formula; symmetry; system; theory; V/N [Å³/atom]
ordered Ta0.25Nb0.75Te2; P2/m; -; PBE+D3(BJ); 26
Mn3Co3S8; R-3m; under biaxial strain of -1.2% in the (0001) plane; DFT-PBE; 15